1. amorphous InGaZnO4 with 6.9 OH groups/nm², surface Zn atom (bonded to 4 O, and to Cl of the adsorbate; 3.4 Å below the adsorbate-free surface's top heavy atom) beside intact adsorbed SiCl4, at a coverage of 0.86/nm²: PBEsol ΔSCF on r²SCAN+rVV10 geometries (remark: its lab check passed, but had no case like this; one small patch, and a learned potential made the glass; the surface is metastable, as it has a lower form; its calibration, in a metal, may not carry over; at best metastable, as a reacted form is lower) Zn 2p3/2 XPS peak position on a binding-energy scale zeroed at the adsorbate-free surface's vacuum level and calibrated with one measured line 1025.96 eV
2. hydroxylated wurtzite ZnO(0001), with 5.6 bridging OH per nm², surface Zn atom (bonded to 3 O, and to F of the adsorbate; 1.2 Å below the adsorbate-free surface's top heavy atom) beside reacted HF (split into F (on Zn) and H (on O)), coverage 0.92 per nm²: PBEsol ΔSCF on r²SCAN+rVV10 geometries (remark: its lab check passed, but had no case like this; the slab has an unscreened polarization field; the slab's own field lowers the top's lines by roughly 0.2 eV against the substrate's; its calibration, in a metal, may not carry over; other products may be lower) Zn 2p3/2 XPS peak position on a binding-energy scale zeroed at the adsorbate-free surface's vacuum level and calibrated with one measured line 1024.23 eV